Computed values

With DFT (PBEsol), we obtain for Y₃Ba₇S₂ (Cmmm) a θD from the mean sound velocity of 154.8 K.

With DFT (r2SCAN), we obtain for Zn₂Cd₅S₆Se (R3m) ([0001] axis strained uniaxially by -1%) a length of lattice vector a of 4.093 Å, a unit cell dimension c of 69.75 Å, a calculated density of 4.747 g cm⁻³, a nearest-neighbor distance averaged over all atoms of 2.458 Å, a shortest Zn nearest-neighbour distance of 2.316 Å and a largest Zn–ligand distance in the first coordination shell of 2.484 Å.

With r²SCAN+D3(BJ), we obtain for TaPt2Se3Te3 (Cm) a volume per atom of 24.8 A^3/atom.

With DFT-LDA, we obtain for In₂Sn₂Ag₃Cu₃ (Pm) a DOS near EF (about ±0.2 eV) of 0.325 states/eV per atom.